Calculated properties

crystal  case  method  ¹⁴N principal hyperfine coupling constant (smallest in magnitude) [MHz]  ¹⁴N HFC principal value Aii (second largest in magnitude) [MHz]  largest-magnitude principal value of the ¹⁴N hyperfine tensor [MHz]  core-polarization contribution to the ¹⁴N isotropic hyperfine coupling constant [MHz]
wurtzite aluminum nitride  Ca_{Al}-B_{Al} pair, charge +1, spin 1, about C1 symmetry, nucleus: N with 3 Al at 1.88 to 1.95 Å and 1 Ca at 2.92 Å, with the most spin  HSE06  -4.51  -5.67  49.8  -18.7